Simulation summary

compound	system	method	remark	result
amorphous SiO2 with 4.1 OH per nm²	reaction Ru(C6H6)(chd) → Ru(C6H6)* + chd (Ru(C6H6)(chd) = (benzene)(1,3-cyclohexadiene)ruthenium) at a full inhibitor layer of acetic acid (bound by AcOH + OH* → C2H3O2* + H2O; 3.4 per nm²), less one molecule per cell,, 1.45 nm² cell	optB88-vdW//r2SCAN+rVV10	not checked against measurements; one patch of a glass that a learned potential made; the slab has a lower form	reaction energy (from the separated reactants to the separated products) 1.31 eV
CHCHCHCHCCH(a) → CHCHCHCCH(a) + CH(a), θ-CuAl2(001), Al termination	-	r2SCAN+rVV10//rev-vdW-DF2	not checked against measurements	reaction energy (each species adsorbed separately) -0.07 eV